{"formula": "amorphous Ga-Zn oxide (Ga:Zn = 1:5)", "case": "Zn atom (bonded to 4 O at 1.90 to 2.03 Å), defect-free, quenched sample 3", "xc": "LAK on r2SCAN geometries", "remark": "such values missed their lab check; a learned potential made the glass", "quadrupole coupling C_Q of ⁶⁷Zn [MHz]": -20.0}
{"formula": "amorphous In-Ga-Zn oxide (In:Ga:Zn = 2:1:3)", "case": "Zn atom (bonded to 3 O; to 4 O without the defect; 2.57 Å from the defect) at interstitial H (charge -1; as a hydroxyl; nearest metals Zn at 2.3 Å, Zn at 2.3 Å, Zn at 2.5 Å, Zn at 2.6 Å and Zn at 2.8 Å)", "xc": "HSE06 on r2SCAN geometries", "remark": "such values missed their lab check; a learned potential made the glass; metals trap two of the electrons, and in HSE06 such forms are almost never as stable as charge +1; includes a lasting rearrangement of the glass", "quadrupole coupling C_Q of ⁶⁷Zn [MHz]": 15.4}